Calculated properties

Crystal  Symmetry  Case  Method  Remark  Result
BaCa5As6 (barium calcium arsenide)  Amm2, No. 38  -  PET-OMat-S (machine-learned potential)  -  enthalpy of formation -1.03 eV/atom
intermetallic Ca6AgGa5  Cmmm, No. 65  (010)-oriented surface, slab thickness = 15.3 Å  BEEF-vdW  doubtful: it includes the strain energy of another functional's geometry  E_surf 0.70 J m-2